Simulation summary

- amorphous InGaZnO4 of low density (5.53 g/cm³), Ga atom (bonded to 5 O; 2.63 Å from the defect) at interstitial H (charge +1; as a hydroxyl; nearest metals In at 2.6 Å, Ga at 2.6 Å, In at 3.0 Å, Ga at 3.0 Å and Zn at 3.5 Å): r2SCAN (remark: such values missed their lab check; a learned potential made the glass; includes a lasting rearrangement of the glass) NQCC C_Q for Ga-71 -17.9 MHz, quadrupole asymmetry parameter η 0.59
- amorphous-phase Ga2O3, Ga atom (bonded to 4 O; 3.59 Å from the defect) at an O vacancy holding two H (charge +2; as one H on metal and a hydroxyl; the missing O was bonded to 4 Ga; nearest metals Ga at 1.8 Å, Ga at 2.1 Å, Ga at 2.2 Å, Ga at 2.4 Å and Ga at 3.3 Å): HSE06 on r2SCAN geometries (remark: such values missed their lab check; a learned potential made the glass) NQCC C_Q for Ga-71 -18.4 MHz
- amorphous Ga-Zn-O with Ga:Zn = 5:1, Ga atom (with a share of the trapped electrons; neighbours O at 1.86, 1.95 and 1.96 Å; H at 1.90 Å; nearest metal Ga at 2.48 Å; 1.52 Å from the defect) at an O vacancy holding one H (charge -1; as H on metal; the missing O was bonded to 3 Ga; nearest metals Ga at 1.5 Å, Ga at 1.7 Å, Ga at 2.1 Å, Ga at 3.2 Å and Ga at 3.4 Å): HSE06 on r2SCAN geometries (remark: such values missed their lab check; a learned potential made the glass; metals trap two of the electrons, and in HSE06 such forms are almost never as stable as charge +1; the sign means little, as η is near 1) NQCC C_Q for Ga-71 23.7 MHz, quadrupole asymmetry parameter η 0.93